Simulation summary

Bi2O2Te (I4/mmm) (+1% uniaxial strain along [110], other dimensions held) was studied in DFT (r2SCAN) (remark: doubtful: the gap is so narrow that the bands may be crossed or inverted), where its theoretical smallest valence-to-conduction band gap at the same k-point equals 1.296 eV.